First-principles data

DD-PBE0 gives an O vacancy in amorphous In-Ga-Zn oxide (In:Ga:Zn = 2:1:1) (171-atom sample no. 2) (remark: a learned potential made the glass; not checked against measurements; corrected for the glass's own relaxation) a long-range Em from the lowest-energy site in the +2 charge state of 1.30 eV. rev-vdW-DF2 gives the reaction Si(CH3)(N(C(CH3)(NCH3))(CH3))* → Me-amd* + SiCH3* on Co(0001) (Me-amd: N,N'-dimethylacetamidinate) a breaking N-Si bond distance at the TS of 2.60 Å, a transition-state imaginary-mode wavenumber with immobile slab atoms, sign dropped of 80 cm⁻¹, a total net Bader charge of the adsorbed species in the TS geometry of -0.01 e and a zero-point energy contribution to the forward activation barrier of -0.03 eV. DFT (r2SCAN) predicts that one Cl atom captured by the Ti monovacancy in TiAl in P4/mmm (Cl coordination: 4 Ti + 4 Al, one Al atom shifted from Al site to Ti site) (remark: not checked against measurements; run without spin, though r2SCAN would give the crystal moments) has an interstitial Cl–vacancy binding energy without zero-point correction (positive = attractive) of 2.58 eV and a ZPE-corrected binding energy of interstitial chlorine to the vacancy (positive for attraction) of 2.60 eV. PBEsol ΔSCF on r2SCAN+rVV10 geometries predicts that an N atom (in C7H12HfNO; bonded to 2 C and Hf; accepting an H bond from O) of the adsorbed product of the step O-Hf(C5H5)(NMe2)2* + H2O → O-Hf(C5H5)(NMe2)(OH)* + HNMe2 (earlier: HfCp(NMe2)3 binds at O-H and loses NMe2 as HNMe2) on amorphous Ta2O5 surface at a coverage of 4.7 OH per nm² (surface coverage 0.79 nm⁻²) (remark: its lab check passed, but had no case like this; one small patch, and a learned potential made the glass; the surface is metastable, as it has a lower form; the product may have lower forms) has a N 1s binding energy (referenced to the vacuum level of the adsorbate-free surface, calibrated to one measured line) of 402.97 eV. DFT (r2SCAN) predicts that ZnO in P63mc (wurtzite structure, in biaxial tension in (0001), equal strains in the plane, free along its normal) has a length of the most stretched Zn–O bond at 6% biaxial strain of 2.020 Å, a length of the most stretched Zn–O bond at 6.5% biaxial strain of 2.021 Å, a length of the most stretched Zn–O bond at 7% biaxial strain of 2.002 Å and a length of the most stretched Zn–O bond at 8% biaxial strain of 2.020 Å. ωB97M-V/C-PCM//B3LYP-D4 gives oxidation by aqueous peracetic acid (PAA) of the Ge–Ge bond in germanium modeled as a Ge(GeH3)(OH)2–GeH3 cluster (explicit solvation by 3 extra waters, 1 molar etchant, oxidation in more than one elementary step) (remark: this method missed its lab check) a first transition-state free energy with respect to infinitely separated reactants (germanium–oxygen bond formation and hydrogen transfer, 25 °C) of 78.7 kJ mol⁻¹ and a Gibbs energy of the addition intermediate at 25 °C measured from the isolated reactants of 27.6 kJ mol⁻¹. PW6B95-D3(BJ)//ωB97X-D3(BJ) predicts that the gas-phase ligand exchange NbH2Cl3 + AlH3 → NbH3Cl2 + AlH2Cl (remark: not checked against measurements) has an enthalpy of reaction at 298 K of -31.1 kJ mol⁻¹. DFT (r2SCAN) gives a Zn atom (bonded to 4 O; 2.79 Å from the defect) at interstitial H (charge -1; as H on metal; nearest metals Zn at 1.8 Å, Zn at 1.8 Å, Zn at 2.6 Å, Zn at 2.8 Å and Zn at 2.8 Å) in amorphous GaZnO_x (Ga/Zn = 1/5) (remark: not checked against measurements; a learned potential made the glass; usually not the lowest form at this charge; without the cell's charged background, about 0.2 eV higher per unit of positive charge; with the core hole its sign may differ) a Zn 1s XPS binding energy shift (initial-state approximation) referenced to the mean of all Zn sites in the defect-free film of 0.39 eV and an initial-state Zn 1s core-level shift (CLS) from the same atom's binding energy in the pristine structure of -0.10 eV.